amorphous Si0.53Mg0.3Al0.17O1.615 was studied in r2SCAN+rVV10 (remark: a learned potential made the glass), where its mass density equals 2.669 g/cc, its elastic modulus equals 88.4 GPa, its ⟨CN_cation⟩ equals 4.26, its mean bond length ⟨d⟩ equals 1.785 Å and its formation energy relative to the pure elements equals -3.01 eV/atom.
amorphous Ge24S50Te26 was studied in r2SCAN+rVV10 (remark: a learned potential made the glass), where its mass density equals 3.578 g/cc, its elastic modulus equals 15.2 GPa, its average coordination number Z equals 2.51, its mean bond length ⟨d⟩ equals 2.353 Å and its formation energy relative to the pure elements equals -0.171 eV/atom.
amorphous Si0.51K0.28P0.16Li0.05O1.585 was studied in r2SCAN+rVV10 (remark: a learned potential made the glass), where its mass density equals 2.277 g/cc, its elastic modulus equals 40.9 GPa, its ⟨CN_cation⟩ equals 4.74, its mean bond length ⟨d⟩ equals 2.120 Å and its formation energy relative to the pure elements equals -2.73 eV/atom.
Within r2SCAN+rVV10, amorphous S38Sb40Te22 (remark: a learned potential made the glass) is found to have a mass density of 4.858 g/cc, an elastic modulus of 20.2 GPa, an average coordination number Z of 2.53, a mean bond length ⟨d⟩ of 2.647 Å and a formation energy relative to the pure elements of -0.130 eV/atom.
amorphous Bi63La17Te20 oxide was studied in r2SCAN+rVV10 (remark: a learned potential made the glass), where its mass density equals 7.470 g/cc, its elastic modulus equals 46.4 GPa, its ⟨CN_cation⟩ equals 5.15, its mean bond length ⟨d⟩ equals 2.280 Å and its formation energy relative to the pure elements equals -1.68 eV/atom.
Within r2SCAN+rVV10, amorphous S5Sb31Se64 (remark: a learned potential made the glass) is found to have a mass density of 4.974 g/cc, an elastic modulus of 18.7 GPa, a mean bond length ⟨d⟩ of 2.589 Å and a formation energy relative to the pure elements of -0.115 eV/atom.
Within r2SCAN+rVV10, amorphous Si79B21 oxynitride with 40% N (remark: a learned potential made the glass) is found to have a mass density of 2.552 g/cc, an elastic modulus of 131 GPa, a ⟨CN_cation⟩ of 3.78, a mean bond length ⟨d⟩ of 1.636 Å and a formation energy relative to the pure elements of -2.03 eV/atom.
amorphous Sb55P15Te30 was studied in r2SCAN+rVV10 (remark: a learned potential made the glass), where its mass density equals 5.753 g/cc, its elastic modulus equals 27.6 GPa, its average coordination number Z equals 2.86, its mean bond length ⟨d⟩ equals 2.800 Å and its formation energy relative to the pure elements equals 0.0869 eV/atom.
amorphous Ti0.55Ba0.45O1.55 was studied in r2SCAN+rVV10 (remark: a learned potential made the glass), where its mass density equals 4.590 g/cc, its elastic modulus equals 62.8 GPa, its ⟨CN_cation⟩ equals 6.10, its mean bond length ⟨d⟩ equals 2.380 Å and its formation energy relative to the pure elements equals -3.36 eV/atom.
Within r2SCAN+rVV10, amorphous Ti0.5Pb0.4Ba0.1O1.5 (remark: a learned potential made the glass) is found to have a mass density of 6.143 g/cc, an elastic modulus of 56.0 GPa, a ⟨CN_cation⟩ of 5.40, a mean bond length ⟨d⟩ of 2.246 Å and a formation energy relative to the pure elements of -2.68 eV/atom.
Within r2SCAN+rVV10, amorphous As16Te50S34 (remark: a learned potential made the glass) is found to have a mass density of 4.599 g/cc, an elastic modulus of 15.8 GPa, an average coordination number Z of 2.26, a mean bond length ⟨d⟩ of 2.530 Å and a formation energy relative to the pure elements of 0.0659 eV/atom.
Within r2SCAN+rVV10, amorphous Si0.46Mg0.25Al0.23B0.06OxNy (N/(N+O) = 0.3) (remark: a learned potential made the glass) is found to have a mass density of 2.782 g/cc, an elastic modulus of 120 GPa, a ⟨CN_cation⟩ of 4.23, a mean bond length ⟨d⟩ of 1.812 Å and a formation energy relative to the pure elements of -2.38 eV/atom.
Within r2SCAN+rVV10, amorphous La0.75Zr0.2Hf0.05O1.625 (remark: a learned potential made the glass) is found to have a mass density of 6.317 g/cc, an elastic modulus of 95.8 GPa, a ⟨CN_cation⟩ of 6.58, a mean bond length ⟨d⟩ of 2.387 Å and a formation energy relative to the pure elements of -3.72 eV/atom.
amorphous Ge18Sb8Se65Te9 was studied in r2SCAN+rVV10 (remark: a learned potential made the glass), where its mass density equals 4.510 g/cc, its elastic modulus equals 14.9 GPa, its average coordination number Z equals 2.48, its mean bond length ⟨d⟩ equals 2.461 Å and its formation energy relative to the pure elements equals -0.129 eV/atom.
Within r2SCAN+rVV10, amorphous Ti0.49Ge0.34Al0.17O1.915 (remark: a learned potential made the glass) is found to have a mass density of 3.860 g/cc, an elastic modulus of 96.4 GPa, a ⟨CN_cation⟩ of 4.90, a mean bond length ⟨d⟩ of 1.861 Å and a formation energy relative to the pure elements of -2.71 eV/atom.
amorphous Ta0.52Bi0.3Te0.18O2.11 was studied in r2SCAN+rVV10 (remark: a learned potential made the glass), where its mass density equals 7.515 g/cc, its elastic modulus equals 63.7 GPa, its ⟨CN_cation⟩ equals 5.45, its mean bond length ⟨d⟩ equals 2.087 Å and its formation energy relative to the pure elements equals -2.29 eV/atom.